DFT results

We ran DFT (r2SCAN) on Mn_{Ni} in tetragonal KNi2Se2 (I4/mmm, tetragonal) (1 in every 10 substituted) and found that its substitutional energy is -1.73 eV.
We ran PET-OMAD-S+D3(BJ) (machine-learned potential) on P_{S} in hexagonal S2W (P63/mmc, hexagonal) (1 in every 16 substituted) and found that its substitutional energy is 1.54 eV.
We ran DFT-PBEsol on Se_{As} (site 4 of 4) in triclinic AlAs2Ga (P1, triclinic) (1 in every 16 substituted) (remark: doubtful) and found that its substitutional energy is 0.36 eV.
When Cl_{S} (next to 5 Zr) in tetragonal HfS4Si4Zr3 (I4mm, tetragonal) (1 in every 8 substituted) is calculated with PET-OMat-S (machine-learned potential), the substitutional energy is 0.51 eV.
When Cl_{O} in rhombohedral MgO2Zn (R-3m, rhombohedral) (1 in every 14 substituted) is calculated with DFT (r2SCAN), the substitutional energy is 5.54 eV.
We ran DFT (LDA) on Sb_{Ti} in MnO3Ti-I (1 in every 8 substituted) (remark: doubtful: it includes the strain energy of another functional's geometry) and found that its substitutional energy is 7.33 eV.
When Te_{As} (next to 4 Ga) in trigonal AlAs3Ga2 (P3m1, trigonal) (1 in every 12 substituted) is calculated with PET-OMat-S (machine-learned potential), the substitutional energy is 0.47 eV.
When Ga substituting for Si (next to 6 Co, 1 Ir and 6 Si) in Co3IrSi4 (R3) (1 in 16) is calculated with DFT (r2SCAN) (remark: doubtful: it includes the strain energy of another functional's geometry), the substitutional energy is 0.40 eV.